BrCrS [Pmmn], freestanding sheet, 2-layer-thick film
functional: rVV10
VBM depth below vacuum: 5.92 eV

AgLaOS [P4/nmm], (100) surface plane, 8.1 Å thin film
functional: LDA
VBM depth below vacuum: 4.30 eV

Sn4GeS3Te2 [R3m], (010) surface, 4.2 Å film
functional: LDA
VBM depth below vacuum: 5.01 eV

AlAsInSb [P3m1], (11-20) surface plane, 15.3 Å thin film
functional: vdW-DF-C09
VBM depth below vacuum: 4.83 eV